## rhombohedral PtFeSi4 (R-3m)
PBEsol results
volume: 14.1 Å³/atom

## trigonal GaInAsSb (P3m1)
PBEsol results
density of states within about 0.2 eV of the Fermi level: 0.121 states/eV per atom

## tetragonal Ti4CS (I-4m2)
PET-OMat-S (machine-learned potential) results
shear modulus (Hill average): 45.90 GPa
Young's modulus (Hill average): 122.5 GPa
elastic constant C11: 292.4 GPa
elastic constant C12: 78.47 GPa
elastic constant C13: 67.85 GPa
elastic constant C33: 150.8 GPa

## tetragonal Sn2PbCaCs4Br12 (I4/mmm)
PET-OMAD-S (machine-learned potential) results
volume: 38.3 Å³/atom

## Sn2GeSiO8 (I-4), neutral Si-on-Sn antisite (8-fold site), 24-atom cell, from the pure elements
MACE-MPA-0+D3(BJ) (machine-learned potential) results
formation energy: 0.11 eV

## MgHgZn3S5 (R3m), (11-20) surface, 7.8 Å film
PBEsol results
ionization potential: 5.93 eV

## monoclinic Mo2TiHfSi4 (C2/m), neutral Mo antisite on the Ti site, 32-atom simulation cell, with respect to the elemental phases
PBEsol results
formation energy: 0.88 eV

## Ba2ZrSnO6 (P4/mmm), neutral O vacancy (next to 2 Sn), 30-atom cell, from the pure elements
PBEsol results
formation energy: 4.40 eV